| compound | system | method | remark | transition level above valence band of orthorhombic Hf0.5Zr0.5O2 (+2/+1) [eV] | transition level above valence band of orthorhombic Hf0.5Zr0.5O2 (+1/0) [eV] |
|---|---|---|---|---|---|
| O vacancy with 2 N in place of 2 O beside it near the interface of orthorhombic Hf0.5Zr0.5O2(100) on amorphous Al2O3 | within non-crystalline Al2O3, 0.7 Å from interface no. 1 | r2SCAN | one site in one model; a metastable level in HSE06; the same calculation in HSE06 missed its lab check | 1.75 | 1.60 |